DFT results

Crystal & System & Method & Remark & Result \\
\hline
non-crystalline In–Ga–Zn oxide with [In]:[Ga]:[Zn] = 3:2:1 & In atom (bonded to 6 O; 2.50 Å from the defect) at interstitial H (charge +1; as a hydroxyl; nearest metals Zn at 2.4 Å, In at 2.5 Å, Zn at 2.5 Å, Ga at 2.6 Å and Zn at 2.7 Å) & LAK on r²SCAN geometries & such values missed their lab check, which had only other elements; a learned potential made the glass & quadrupole coupling constant C_Q of ¹¹⁵In -78 MHz \\
amorphous In-Zn oxide (In:Zn = 5:1) & In atom (with a share of the trapped electrons; neighbours O at 2.13, 2.15, 2.34 and 2.54 Å; nearest metal In at 2.93 Å; 1.7 Å from the defect) at an O vacancy holding one H (charge -1; as H on metal; the missing O was bonded to 3 In; nearest metals In at 1.7 Å, In at 1.9 Å, In at 2.3 Å, Zn at 3.0 Å and In at 3.8 Å) & HSE06 on r²SCAN geometries & such values missed their lab check, which had only other elements; a learned potential made the glass; it may ionize in a larger cell; metals trap two of the electrons, and in HSE06 such forms are almost never as stable as charge +1; the sign means little, as η is near 1 & quadrupole coupling constant C_Q of ¹¹⁵In -326 MHz; EFG tensor asymmetry 0.88 \\
non-crystalline In–Ga–Zn oxide with [In]:[Ga]:[Zn] = 5:1:6 & In atom (bonded to 6 O; 2.62 Å from the defect) at interstitial H (charge -1; as a hydroxyl; nearest metals Zn at 2.4 Å, Zn at 2.4 Å, In at 2.6 Å, In at 2.7 Å and Ga at 3.1 Å) & HSE06 on r²SCAN geometries & such values missed their lab check, which had only other elements; a learned potential made the glass; it may ionize in a larger cell; metals trap two of the electrons, and in HSE06 such forms are almost never as stable as charge +1 & quadrupole coupling constant C_Q of ¹¹⁵In -229 MHz \\
indium zinc oxide (amorphous, 1 In per 1 Zn) & In atom (bonded to 5 O; 3.95 Å from the defect) at an O vacancy holding one H (charge +1; as H on metal; the missing O was bonded to 1 In and 3 Zn; nearest metals Zn at 2.0 Å, In at 2.2 Å, Zn at 2.3 Å, In at 3.0 Å and Zn at 3.1 Å) & HSE06 on r²SCAN geometries & such values missed their lab check, which had only other elements; a learned potential made the glass; includes a lasting rearrangement of the glass & quadrupole coupling constant C_Q of ¹¹⁵In 169 MHz \\
non-crystalline In–Ga–Zn oxide with [In]:[Ga]:[Zn] = 3:1:1 & In atom (bonded to 5 O at 2.06 to 2.26 Å), defect-free, melt-quenched sample 5 & HSE06 on r²SCAN geometries & such values missed their lab check, which had only other elements; a learned potential made the glass; the sign means little, as η is near 1 & quadrupole coupling constant C_Q of ¹¹⁵In -172 MHz \\
indium zinc oxide (amorphous, 2 In per 1 Zn) & In atom (bonded to 6 O at 2.08 to 2.37 Å), defect-free, melt-quenched sample 7 & DFT-r2SCAN & such values missed their lab check, which had only other elements; a learned potential made the glass & quadrupole coupling constant C_Q of ¹¹⁵In -258 MHz; EFG tensor asymmetry 0.76 \\
non-crystalline In–Ga–Zn oxide with [In]:[Ga]:[Zn] = 2:1:3 & In atom (with a share of the trapped electrons; neighbours O at 2.07, 2.21, 2.34 and 2.47 Å; nearest metal In at 2.72 Å; 2.84 Å from the defect) at interstitial H (charge -1; as a hydroxyl; nearest metals Ga at 2.3 Å, Zn at 2.6 Å, Ga at 2.6 Å, In at 2.8 Å and In at 2.8 Å) & DFT-r2SCAN & such values missed their lab check, which had only other elements; a learned potential made the glass; metals trap two of the electrons, and in HSE06 such forms are almost never as stable as charge +1; includes a lasting rearrangement of the glass; the sign means little, as η is near 1 & quadrupole coupling constant C_Q of ¹¹⁵In -323 MHz; EFG tensor asymmetry 0.94 \\
amorphous InGaZnO$_{4}$ quenched at 3 K/ps & In atom (bonded to 5 O; 2.65 Å from the defect) at an O vacancy holding two H (charge +2; as one H on metal and a hydroxyl; the missing O was bonded to 2 In and 2 Zn; nearest metals In at 2.1 Å, In at 2.1 Å, Zn at 2.2 Å, Zn at 2.5 Å and Ga at 3.4 Å) & LAK on r²SCAN geometries & such values missed their lab check, which had only other elements; a learned potential made the glass & quadrupole coupling constant C_Q of ¹¹⁵In -271 MHz \\